Al2 Cu1 Li1 Se4 (space group #82) / DD-PBE0 / calculated band gap: 2.95 eV
Pb4Cd2Se3S3 (space group Pmmn), 2 + 2 superlattice / HSE06 / calculated band gap: 0.96 eV
B1 Pd2 (space group #140) / HSE06 / calculated band gap: 0.00 eV
Si4 Ta1 Ti1 (space group #22), 1:1 superlattice / HSE06 / calculated band gap: 0.00 eV
Mo3 S2 Se4 Te2 W1 (space group #6), 4:4 superlattice / r2SCAN+D3(BJ) (remark: doubtful: two programs disagree under rev-vdW-DF2) / calculated band gap: 0.58 eV
S1 Se1 Te2 Zn4 (space group #82) / SCAN / calculated band gap: 1.64 eV
Mo1 Ni4 V1 (space group #47), 1:1 superlattice / HSE12s / calculated band gap: 0.00 eV
Ag1 Hf4 Hg1 N2 (space group #187), 1:1 superlattice / WC / calculated band gap: 0.00 eV